crystal & theory & remark & E$_{form}$ [eV atom⁻¹] \\
\hline
L12-ordered Fe$_{3}$Pt & RPA@PBEsol & doubtful: it includes the strain energy of another functional's geometry & -0.14 \\